[r²SCAN+rVV10+SOC] PtZn2Au (P4/mmm) (remark: doubtful: it includes the strain energy of another functional's geometry): PtAu3–PtZn3 mixing energy (P4/mmm endmembers as reference) = -236.4 meV/atom
[WC] Pt2Zn5Au (I4/mmm) (remark: doubtful: it includes the strain energy of another functional's geometry): PtAu3–PtZn3 mixing energy (P4/mmm endmembers as reference) = -150.7 meV/atom